## Ga5BP4Sb2 (space group P3m1)
PET-OMAD-S (machine-learned potential) results
arithmetic mean of the Voigt and Reuss shear moduli: 32.73 GPa
isotropic Young's modulus in the Voigt–Reuss–Hill (VRH) scheme: 85.09 GPa
second-order elastic constant C11: 104.5 GPa
second-order elastic constant C12: 54.96 GPa
second-order elastic constant C13: 40.09 GPa
second-order elastic constant C33: 165.1 GPa

## AlIn2As2Sb (space group P-3m1, No. 164)
PET-OMat-S (machine-learned potential) results
arithmetic mean of the Voigt and Reuss shear moduli: 20.64 GPa
isotropic Young's modulus in the Voigt–Reuss–Hill (VRH) scheme: 55.25 GPa
second-order elastic constant C11: 92.53 GPa
second-order elastic constant C12: 45.82 GPa
second-order elastic constant C13: 40.56 GPa
second-order elastic constant C33: 77.26 GPa